According to ωB97X-D3(BJ), the reactant complex of the gas-phase ligand exchange WHCl5 + BH3 → WH2Cl4 + BH2Cl (singlet) has a B-Cl distance (bond that the reaction forms) of 2.12 Å and a B-Cl Mayer bond order (bond that the reaction forms) of 0.53.

At the ωB97X-D3(BJ) level, gaseous BCl2(NiPr2) (name: dichloro(diisopropylamino)borane) shows a B-Cl distance (center to ligand) of 1.780 Å, a B-N distance of 1.389 Å, a Cl-B-Cl angle of 114 degrees, a smallest Cl-B-N angle of 122 degrees and a largest Cl-B-N angle of 124 degrees.